Calculated properties

a-HfO2 surface, OH coverage 6.7 nm⁻², etch step *Hf + *OH + HF(g) + HF(g) → *Hf-F + HF(g) + H2O(g) (HF turning OH into H2O, with a second HF as the proton's relay), 1.19 nm² supercell; RPBE//r2SCAN+rVV10 (remark: not checked against measurements; a better way to the gas may need less; no saddle was found; one patch of a glass that a learned potential made; the barrier from the intact adsorbed state is unknown); max_(i<j) (Ej − Ei) along the reaction path, including desorption 0.83 eV